DFT results

According to DFT (LDA), TaNbCN (C2) has an average volume per atom of 10.8 Å³/atom.